Relaxed structures from a DFT study of Sb on Al's site at the Sb core of the 30° Shockley partial in AlSb (F-43m)

They can include metastable forms and reference structures, such as a clean host or a free molecule. Learned potentials proposed many of the starting structures, and made any amorphous part.

The defect in the dipole's cell (Al287Sb289, charge +2), relaxed in r2SCAN:
576
Lattice="23.3494 -21.4254 1.0394 22.1577 21.4254 -0.9375 0 0 17.4789" pbc="T T T"
Sb 13.612 10.251 -0.4
Al 16.154 11.132 -0.262
Al 31.295 11.051 -0.333
Sb 18.73 6.686 -0.211
Sb 26.306 6.666 -0.179
Al 28.822 7.535 -0.239
Al 21.26 7.563 -0.176
Sb 21.227 10.237 -0.191
Sb 28.77 10.219 -0.242
Al 23.749 11.122 -0.186
Sb 16.182 13.813 -0.234
Al 18.719 14.699 -0.156
Al 26.254 14.699 -0.179
Al 18.807 4.016 -0.139
Al 26.387 3.991 -0.118
Sb 23.746 13.798 -0.146
Sb 18.787 17.375 -0.063
Sb 26.282 17.37 -0.095
Al 24.008 0.434 0.04
Al 16.592 0.469 0.046
Al 21.321 18.286 -0.036
Sb 14.124 -0.469 0.136
Al 14.222 -3.14 0.294
Al 29.274 -3.12 0.254
Sb 31.912 -7.561 0.422
Sb 34.464 -3.911 0.416
Sb 11.682 -6.869 0.488
Al 34.445 -6.614 0.524
Sb 11.688 -4.066 0.512
Sb 8.957 -7.693 0.639
Al 6.613 -3.131 0.775
Al 37.024 -3.068 0.91
Sb 6.693 -0.448 0.933
Al 4.237 0.495 1.047
Sb 44.898 -0.461 1.167
Al 42.396 0.446 1.232
Sb 4.606 3.147 1.32
Sb 37.193 -0.407 1.367
Al 7.174 4.014 1.394
Sb 7.239 6.692 1.495
Al 37.58 4.068 1.616
Sb 37.624 6.735 1.657
Al 9.789 7.551 1.702
Sb 12.442 3.078 1.826
Sb 35.072 3.255 1.809
Al 32.584 7.59 1.806
Sb 32.558 10.263 1.846
Al 12.344 11.173 1.761
Sb 14.912 6.685 1.868
Sb 30.089 6.671 1.94
Sb 17.429 10.247 1.936
Sb 10.444 -0.662 2
Al 14.973 4.01 1.954
Al 30.159 3.99 2.004
Sb 22.525 6.671 2.017
Al 17.449 7.571 1.96
Al 25.045 7.551 2.008
Sb 25.005 10.226 1.996
Al 19.961 11.13 1.993
Al 27.52 11.102 1.961
Sb 19.974 13.807 2.032
Sb 27.499 13.777 1.985
Sb 32.741 -0.456 2.119
Sb 20.079 3.117 2.069
Sb 27.652 3.103 2.07
Al 22.603 3.999 2.082
Al 22.498 14.701 2.051
Sb 22.551 17.376 2.143
Al 25.067 18.29 2.122
Sb 25.305 -0.46 2.22
Al 27.817 0.43 2.181
Al 20.25 0.452 2.244
Sb 17.737 -0.441 2.294
Al 12.833 0.459 2.261
Sb 20.401 -18.298 2.396
Al 22.918 -17.39 2.358
Sb 22.992 -14.715 2.441
Al 23.002 -6.686 2.449
Sb 22.934 -4.014 2.375
Al 17.904 -3.108 2.403
Al 25.458 -3.129 2.381
Al 17.978 -13.816 2.505
Al 25.52 -13.822 2.452
Sb 17.987 -11.141 2.535
Sb 25.548 -11.146 2.482
Al 20.506 -10.25 2.483
Al 28.081 -10.26 2.53
Sb 20.479 -7.577 2.466
Sb 28.074 -7.583 2.5
Al 15.5 -6.673 2.541
Sb 15.389 -4.014 2.512
Sb 30.566 -4.013 2.481
Al 33.092 -3.08 2.533
Al 30.608 -6.689 2.582
Al 35.055 0.713 2.618
Sb 33.166 -11.179 2.69
Al 12.933 -10.371 2.668
Sb 35.716 -7.556 2.741
Al 10.347 -3.252 2.701
Sb 13.009 -7.677 2.851
Al 7.829 -6.721 2.919
Sb 7.848 -4.071 2.918
Al 38.264 -6.701 2.98
Al 8.149 0.465 3.009
Sb 38.323 -4.022 3.07
Al 40.883 -3.143 3.17
Sb 3.076 -0.456 3.24
Al 0.58 0.462 3.302
Sb 41.151 -0.474 3.398
Al 38.653 0.395 3.503
Sb 8.503 3.085 3.562
Sb 38.803 3.098 3.751
Al 11.079 3.917 3.945
Sb 11.075 6.617 3.917
Al 36.366 7.594 3.86
Al 33.867 4.167 4.005
Sb 33.828 6.811 3.999
Al 13.61 7.557 4.03
Sb 13.612 10.25 3.971
Al 28.828 7.554 4.13
Sb 28.787 10.23 4.131
Al 16.151 11.138 4.109
Al 31.293 11.12 4.053
Sb 16.172 13.821 4.14
Sb 16.259 3.119 4.18
Sb 31.425 3.101 4.176
Al 18.797 4.006 4.236
Al 26.387 3.992 4.249
Sb 18.724 6.678 4.16
Sb 26.315 6.667 4.189
Al 21.255 7.561 4.196
Sb 21.228 10.236 4.178
Al 23.75 11.124 4.186
Sb 23.759 13.802 4.221
Al 18.71 14.701 4.22
Al 26.272 14.702 4.201
Al 31.521 0.403 4.33
Sb 23.875 3.107 4.275
Sb 18.767 17.376 4.319
Sb 26.325 17.38 4.275
Al 21.299 18.284 4.341
Sb 21.54 -0.452 4.417
Sb 29.02 -0.464 4.412
Al 24.047 0.438 4.396
Al 16.42 0.461 4.448
Sb 24.163 -18.288 4.538
Al 19.145 -17.404 4.597
Al 26.697 -17.381 4.553
Sb 26.78 -14.707 4.64
Al 21.734 -13.825 4.634
Sb 24.262 -7.58 4.643
Al 19.224 -6.684 4.65
Sb 19.157 -4.014 4.587
Sb 26.733 -4.024 4.589
Al 21.672 -3.121 4.551
Al 29.26 -3.126 4.631
Sb 13.885 -0.456 4.57
Sb 19.216 -14.722 4.674
Al 29.319 -13.822 4.709
Sb 21.754 -11.146 4.667
Sb 29.36 -11.141 4.728
Al 16.732 -10.265 4.728
Al 24.279 -10.255 4.663
Sb 16.703 -7.592 4.731
Al 26.792 -6.697 4.671
Al 14.111 -3.117 4.689
Sb 14.222 -11.163 4.839
Al 31.901 -10.251 4.849
Sb 31.917 -7.558 4.791
Sb 34.483 -3.908 4.781
Al 11.579 -6.658 4.945
Al 34.452 -6.614 4.89
Sb 11.599 -3.976 4.92
Sb 9.116 -7.632 5.034
Al 6.679 -3.137 5.165
Sb 6.968 -0.463 5.25
Al 35.115 0.713 5.234
Al 37.065 -3.101 5.259
Al 4.434 0.465 5.379
Sb 44.818 -0.46 5.563
Al 42.318 0.449 5.639
Sb 37.43 -0.475 5.715
Sb 4.636 3.133 5.68
Al 7.192 4.008 5.745
Sb 7.249 6.688 5.851
Al 37.605 4.076 5.954
Sb 37.63 6.742 6.025
Sb 35.116 3.231 6.133
Al 9.795 7.552 6.064
Al 12.344 11.176 6.13
Sb 12.402 3.056 6.22
Sb 14.9 6.668 6.243
Al 32.574 7.614 6.209
Sb 32.562 10.277 6.22
Al 14.95 3.988 6.333
Al 30.147 3.998 6.341
Sb 30.084 6.676 6.308
Al 17.44 7.561 6.33
Sb 17.426 10.239 6.302
Al 27.518 11.105 6.327
Sb 20.085 3.117 6.436
Sb 27.643 3.104 6.44
Sb 22.527 6.671 6.385
Al 25.047 7.551 6.373
Sb 25.006 10.224 6.365
Al 19.959 11.125 6.361
Sb 19.978 13.801 6.396
Sb 27.504 13.777 6.367
Al 22.502 14.699 6.416
Sb 32.961 -0.395 6.472
Al 22.607 3.999 6.45
Sb 22.559 17.375 6.502
Al 25.075 18.293 6.478
Sb 25.272 -0.464 6.611
Sb 17.767 -0.449 6.595
Al 27.773 0.43 6.583
Al 20.269 0.452 6.577
Al 22.906 -17.388 6.733
Sb 20.384 -18.297 6.77
Sb 22.987 -14.712 6.813
Al 25.513 -13.813 6.824
Sb 20.469 -7.575 6.841
Al 22.994 -6.688 6.821
Sb 15.388 -4.03 6.844
Sb 22.929 -4.016 6.751
Sb 30.591 -3.99 6.845
Al 17.892 -3.116 6.759
Al 25.451 -3.132 6.755
Al 12.666 0.444 6.811
Al 17.981 -13.808 6.872
Sb 17.982 -11.135 6.909
Sb 25.549 -11.138 6.852
Al 28.084 -10.251 6.902
Al 20.5 -10.248 6.856
Sb 28.084 -7.572 6.869
Al 15.434 -6.698 6.911
Al 30.62 -6.673 6.949
Al 33.124 -3.045 6.89
Al 12.926 -10.304 7.017
Sb 12.937 -7.638 7.013
Sb 33.169 -11.179 7.057
Sb 35.712 -7.553 7.113
Al 7.845 -6.758 7.24
Al 10.357 -3.259 7.219
Sb 7.855 -4.101 7.321
Al 38.258 -6.696 7.362
Sb 38.304 -4.015 7.468
Sb 3.121 -0.45 7.532
Al 40.861 -3.133 7.553
Al 0.62 0.463 7.617
Al 7.995 0.5 7.564
Sb 10.366 -0.644 7.813
Sb 41.055 -0.456 7.822
Al 38.549 0.472 7.963
Sb 8.461 3.123 7.955
Sb 38.785 3.149 8.134
Al 36.36 7.606 8.227
Al 11.054 3.936 8.325
Al 33.866 4.046 8.347
Sb 11.066 6.631 8.29
Sb 13.612 10.253 8.34
Sb 33.852 6.721 8.353
Al 13.606 7.561 8.4
Al 31.281 11.132 8.409
Sb 16.28 3.12 8.545
Sb 31.39 3.129 8.533
Sb 18.731 6.686 8.528
Al 28.819 7.545 8.501
Sb 21.227 10.237 8.549
Sb 28.783 10.219 8.497
Al 16.154 11.133 8.477
Sb 16.183 13.813 8.506
Al 31.608 0.465 8.615
Sb 23.871 3.104 8.648
Al 18.806 4.017 8.601
Al 26.386 3.991 8.621
Sb 26.306 6.664 8.56
Al 21.26 7.564 8.563
Al 23.748 11.122 8.554
Sb 23.747 13.798 8.594
Al 18.72 14.7 8.584
Al 26.258 14.693 8.562
Sb 26.29 17.367 8.646
Sb 29.099 -0.454 8.745
Sb 18.786 17.375 8.676
Al 21.32 18.285 8.704
Sb 21.493 -0.451 8.798
Al 24.006 0.434 8.779
Al 16.58 0.467 8.786
Sb 24.173 -18.288 8.898
Al 26.707 -17.383 8.909
Al 21.656 -3.12 8.922
Sb 14.123 -0.478 8.875
Al 19.145 -17.396 8.976
Sb 19.214 -14.716 9.046
Sb 26.784 -14.709 9
Al 21.732 -13.822 9.006
Sb 21.756 -11.144 9.035
Al 24.282 -10.253 9.034
Sb 24.266 -7.577 9.01
Al 19.204 -6.683 9.023
Al 26.797 -6.691 9.038
Sb 19.14 -4.011 8.955
Sb 26.744 -4.016 8.955
Al 14.144 -3.153 9.037
Al 29.274 -3.12 8.993
Al 29.326 -13.832 9.071
Sb 29.361 -11.148 9.095
Al 16.711 -10.257 9.099
Sb 16.687 -7.582 9.091
Sb 14.194 -11.143 9.196
Al 31.9 -10.255 9.217
Sb 31.913 -7.561 9.161
Al 11.67 -6.858 9.237
Sb 11.716 -4.231 9.249
Sb 34.464 -3.91 9.156
Al 34.445 -6.614 9.263
Sb 9.131 -7.636 9.383
Al 6.627 -3.138 9.516
Al 37.024 -3.067 9.649
Sb 6.691 -0.45 9.675
Al 4.24 0.494 9.786
Sb 44.898 -0.461 9.907
Al 42.397 0.447 9.972
Sb 37.194 -0.407 10.106
Sb 4.606 3.148 10.06
Al 7.171 4.021 10.134
Sb 7.237 6.697 10.235
Al 37.578 4.072 10.355
Sb 37.622 6.739 10.392
Al 9.789 7.553 10.442
Sb 35.072 3.254 10.547
Al 32.581 7.603 10.54
Al 12.345 11.174 10.501
Sb 12.442 3.083 10.564
Sb 14.913 6.688 10.608
Sb 32.564 10.269 10.562
Sb 10.435 -0.652 10.736
Al 14.972 4.014 10.691
Al 30.158 3.992 10.742
Sb 30.09 6.671 10.675
Al 17.45 7.572 10.699
Al 25.045 7.552 10.745
Sb 17.429 10.248 10.675
Sb 25.007 10.226 10.734
Al 19.961 11.131 10.732
Al 27.52 11.11 10.685
Sb 27.511 13.783 10.725
Sb 20.079 3.117 10.808
Sb 27.652 3.103 10.808
Al 22.602 3.999 10.82
Sb 22.525 6.671 10.756
Sb 19.976 13.807 10.772
Al 22.5 14.701 10.789
Sb 32.741 -0.456 10.858
Al 27.816 0.43 10.92
Sb 22.552 17.376 10.882
Al 25.069 18.288 10.855
Sb 25.305 -0.46 10.958
Sb 17.737 -0.444 11.029
Al 12.823 0.462 10.987
Al 20.247 0.452 10.982
Sb 20.4 -18.298 11.134
Al 22.918 -17.39 11.098
Sb 22.934 -4.014 11.113
Al 17.891 -3.112 11.139
Al 25.458 -3.129 11.12
Sb 22.992 -14.714 11.18
Al 17.975 -13.811 11.244
Al 25.519 -13.822 11.191
Sb 25.548 -11.145 11.221
Al 20.501 -10.249 11.222
Sb 20.476 -7.576 11.201
Sb 28.074 -7.583 11.239
Al 22.999 -6.686 11.187
Sb 15.386 -4.024 11.23
Sb 30.566 -4.013 11.22
Sb 17.982 -11.137 11.268
Al 28.081 -10.26 11.269
Al 15.429 -6.693 11.28
Al 30.607 -6.689 11.321
Al 10.383 -3.264 11.34
Al 33.092 -3.08 11.272
Sb 33.167 -11.178 11.43
Al 12.927 -10.301 11.406
Sb 12.933 -7.634 11.438
Al 35.055 0.713 11.357
Sb 35.716 -7.555 11.48
Al 7.852 -6.747 11.565
Sb 7.879 -4.087 11.644
Al 38.265 -6.7 11.72
Al 8.156 0.472 11.739
Sb 38.323 -4.022 11.809
Al 40.883 -3.143 11.909
Sb 3.076 -0.457 11.979
Al 0.581 0.461 12.041
Sb 41.151 -0.474 12.138
Al 38.653 0.395 12.242
Sb 8.499 3.091 12.301
Sb 38.803 3.099 12.489
Al 36.366 7.591 12.599
Al 11.076 3.919 12.68
Al 33.867 4.166 12.743
Sb 11.075 6.619 12.657
Sb 33.828 6.81 12.73
Sb 13.612 10.251 12.711
Al 13.61 7.558 12.769
Al 16.151 11.139 12.849
Al 31.293 11.119 12.756
Sb 16.259 3.12 12.917
Sb 31.425 3.101 12.914
Sb 18.725 6.679 12.899
Sb 26.315 6.667 12.926
Al 21.255 7.561 12.934
Al 28.827 7.554 12.863
Sb 21.228 10.236 12.918
Sb 28.787 10.23 12.859
Al 23.751 11.124 12.922
Sb 16.172 13.821 12.88
Al 26.275 14.702 12.921
Sb 23.875 3.107 13.014
Al 18.797 4.006 12.974
Al 26.387 3.992 12.987
Sb 23.761 13.802 12.963
Al 18.71 14.701 12.959
Sb 26.329 17.38 13.01
Al 24.047 0.438 13.135
Al 31.521 0.402 13.069
Sb 18.767 17.376 13.059
Al 21.299 18.284 13.079
Sb 21.541 -0.452 13.155
Sb 29.02 -0.464 13.151
Al 16.421 0.461 13.179
Sb 24.163 -18.288 13.277
Al 19.145 -17.404 13.336
Al 26.697 -17.381 13.292
Sb 19.159 -4.015 13.319
Sb 26.733 -4.024 13.328
Al 21.674 -3.12 13.289
Sb 13.887 -0.456 13.296
Sb 19.216 -14.722 13.411
Sb 26.78 -14.707 13.38
Al 21.734 -13.825 13.373
Al 29.319 -13.821 13.449
Sb 21.754 -11.146 13.403
Al 24.28 -10.255 13.402
Sb 16.71 -7.593 13.44
Sb 24.262 -7.58 13.38
Al 19.229 -6.684 13.389
Al 26.793 -6.697 13.41
Al 14.112 -3.117 13.392
Al 29.26 -3.126 13.37
Sb 29.36 -11.14 13.468
Al 16.735 -10.265 13.468
Sb 31.917 -7.557 13.53
Al 11.577 -6.657 13.544
Sb 34.483 -3.908 13.52
Sb 14.224 -11.166 13.551
Al 31.901 -10.251 13.589
Al 34.452 -6.613 13.63
Sb 11.599 -3.977 13.609
Sb 9.118 -7.633 13.731
Al 6.685 -3.141 13.862
Al 37.065 -3.101 13.998
Sb 6.972 -0.466 13.978
Al 35.115 0.712 13.972
Al 4.437 0.463 14.116
Sb 44.818 -0.46 14.302
Al 42.318 0.449 14.379
Sb 4.637 3.132 14.419
Sb 37.43 -0.475 14.454
Al 7.191 4.008 14.482
Sb 7.249 6.688 14.592
Al 37.607 4.071 14.693
Sb 37.633 6.737 14.761
Al 9.795 7.552 14.804
Sb 35.116 3.231 14.871
Al 32.576 7.597 14.943
Sb 32.553 10.268 14.934
Al 12.344 11.176 14.87
Sb 12.4 3.054 14.957
Sb 14.899 6.667 14.982
Sb 30.082 6.675 15.044
Sb 17.426 10.239 15.042
Al 14.95 3.987 15.07
Al 30.147 3.994 15.08
Sb 22.528 6.672 15.124
Al 25.048 7.55 15.11
Al 17.44 7.561 15.069
Sb 25.006 10.225 15.103
Al 19.959 11.125 15.1
Al 27.52 11.099 15.052
Sb 19.978 13.801 15.136
Sb 27.498 13.772 15.107
Sb 32.961 -0.395 15.212
Sb 20.086 3.118 15.174
Sb 27.643 3.103 15.178
Al 22.608 3.999 15.189
Al 22.501 14.7 15.153
Sb 22.56 17.375 15.24
Al 25.076 18.295 15.209
Sb 17.769 -0.447 15.329
Al 27.773 0.43 15.322
Al 20.273 0.453 15.315
Sb 25.273 -0.463 15.35
Sb 20.384 -18.297 15.509
Al 22.906 -17.389 15.471
Sb 22.93 -4.016 15.49
Al 17.909 -3.111 15.493
Al 25.453 -3.132 15.494
Al 12.675 0.441 15.534
Sb 22.987 -14.713 15.551
Al 17.985 -13.814 15.611
Al 25.514 -13.814 15.563
Sb 17.989 -11.14 15.643
Sb 25.549 -11.138 15.591
Al 28.084 -10.251 15.642
Al 20.508 -10.25 15.595
Sb 13.01 -7.696 15.576
Sb 20.477 -7.576 15.577
Sb 28.084 -7.572 15.609
Al 15.514 -6.676 15.641
Al 23.001 -6.688 15.561
Sb 15.395 -4.02 15.56
Sb 30.591 -3.99 15.584
Al 33.124 -3.045 15.63
Al 30.62 -6.673 15.689
Sb 33.168 -11.179 15.797
Al 12.932 -10.384 15.752
Sb 35.711 -7.553 15.853
Al 7.826 -6.733 15.886
Al 10.323 -3.25 15.86
Al 38.257 -6.696 16.102
Sb 7.837 -4.09 16.051
Sb 38.304 -4.015 16.208
Al 40.861 -3.133 16.292
Sb 3.122 -0.449 16.27
Al 7.991 0.493 16.294
Al 0.62 0.462 16.357
Sb 10.373 -0.653 16.541
Sb 41.056 -0.457 16.561
Al 38.549 0.47 16.703
Sb 8.464 3.116 16.692
Sb 38.786 3.146 16.875
Sb 11.066 6.629 17.029
Al 36.366 7.586 16.966
Al 11.056 3.933 17.064
Al 33.867 4.041 17.086
Sb 33.852 6.719 17.092
Al 13.606 7.559 17.139
Sb 16.279 3.12 17.284
Sb 31.39 3.129 17.273
Al 31.608 0.464 17.355
Sb 23.872 3.106 17.387
Sb 29.099 -0.454 17.485
Sb 21.494 -0.45 17.538
Sb 24.173 -18.288 17.637
Al 26.707 -17.384 17.647
Al 19.146 -17.399 17.715
Sb 26.784 -14.71 17.74
Al 21.735 -13.823 17.746
Sb 19.142 -4.009 17.695
Sb 26.744 -4.016 17.695
Al 21.662 -3.118 17.661
Sb 19.216 -14.719 17.785
Al 29.326 -13.833 17.812
Sb 21.759 -11.146 17.775
Sb 29.361 -11.149 17.836
Al 16.733 -10.272 17.837
Al 24.284 -10.253 17.774
Sb 16.706 -7.594 17.829
Sb 24.269 -7.578 17.751
Al 19.226 -6.68 17.762
Al 26.799 -6.69 17.778
Sb 14.212 -11.155 17.936
Al 31.9 -10.255 17.957
